First-principles data

Q: What does DD-r2SCANH with spin-orbit coupling give for YBi3(AsO4)4 (P1)?
A: The excess of the least direct gap over the band gap by DD-r2SCANH is 0.12 eV.

Task: estimate the DD-r2SCANH with spin-orbit coupling result for Ba2AlNbO6 (Fm-3m).
Answer: excess of the least direct gap over the band gap by DD-r2SCANH 0.00 eV

Q: What does DD-r2SCANH with spin-orbit coupling give for CsBi2F7 (C2/c)?
A: The excess of the least direct gap over the band gap by DD-r2SCANH is 0.06 eV.

Task: estimate the DD-r2SCANH with spin-orbit coupling result for zircon-type ZrSiO4.
Answer: excess of the least direct gap over the band gap by DD-r2SCANH 0.29 eV

Task: estimate the DD-r2SCANH with spin-orbit coupling result for Li7O2I3 (I4/mmm).
Answer: excess of the least direct gap over the band gap by DD-r2SCANH 0.35 eV

Q: What does DD-r2SCANH with spin-orbit coupling give for Sr3Be4N4Te (P4/nbm)?
A: The excess of the least direct gap over the band gap by DD-r2SCANH is 0.07 eV.

Task: estimate the DD-r2SCANH with spin-orbit coupling result for RbAlMo2O8 (R-3).
Answer: excess of the least direct gap over the band gap by DD-r2SCANH 0.00 eV

Q: What does DD-r2SCANH with spin-orbit coupling give for BaHfSi3O9 (P-6c2)?
A: The excess of the least direct gap over the band gap by DD-r2SCANH is 0.20 eV.

Q: What does DD-r2SCANH with spin-orbit coupling give for Ba2LuIn3O8 (Pmc2_1)?
A: The excess of the least direct gap over the band gap by DD-r2SCANH is 0.06 eV.

Q: What does DD-r2SCANH with spin-orbit coupling give for TlPb2Cl4F3 (C2/m)?
A: The excess of the least direct gap over the band gap by DD-r2SCANH is 0.14 eV.

Q: What does DD-r2SCANH give for Na2SO4-III?
A: The excess of the least direct gap over the band gap by DD-r2SCANH is 0.24 eV.

Q: What does DD-r2SCANH with spin-orbit coupling give for PbBi2O6 (P-31m)?
A: The excess of the least direct gap over the band gap by DD-r2SCANH is 0.56 eV.

Q: What does DD-r2SCANH with spin-orbit coupling give for BaTa2O3(AsO4)2 (R32)?
A: The excess of the least direct gap over the band gap by DD-r2SCANH is 0.03 eV.

Q: What does DD-r2SCANH with spin-orbit coupling give for Bi2AcO4I (P4/mmm)?
A: The excess of the least direct gap over the band gap by DD-r2SCANH is 0.18 eV.

Q: What does DD-r2SCANH with spin-orbit coupling give for Ca2MgWO6 (P2_1/c)?
A: The excess of the least direct gap over the band gap by DD-r2SCANH is 0.04 eV.

Task: estimate the DD-r2SCANH with spin-orbit coupling result for SrCdAs2O7 (P-1).
Answer: excess of the least direct gap over the band gap by DD-r2SCANH 0.14 eV